Computed values

alpha-quartz O2Si, O vacancy defect complexed with a substitutional Sn impurity at the Si site, charge +1, spin 1/2, about C1 symmetry, nucleus: O with 1 Si at 1.60 Å and 1 Sn at 1.95 Å, 1.95 Å from the atom with the most spin
functional: r2SCAN on HSE06 geometries
remark: this charge is never the stable one; in a test radical the isotropic part was over 25% off the all-electron value
isotropic hyperfine interaction with the oxygen-17 nucleus: -27.8 MHz
uniaxial hyperfine constant b of the oxygen-17 nucleus (A∥ = a + 2b): -22.2 MHz

m-HfO2, interstitial B, charge +2, spin 1/2, about C1 symmetry, nucleus: O with 1 B at 1.44 Å and 3 Hf at 2.15 to 2.26 Å, 1.44 Å from the atom with the most spin
functional: DD-PBE0 on HSE06 geometries
remark: this charge is never the stable one
isotropic hyperfine interaction with the oxygen-17 nucleus: -33.7 MHz
uniaxial hyperfine constant b of the oxygen-17 nucleus (A∥ = a + 2b): -10.8 MHz
oxygen-17 quadrupole coupling constant (QCC): -2.93 MHz
integrated spin magnetization in the atom's Voronoi volume: 0.066 electrons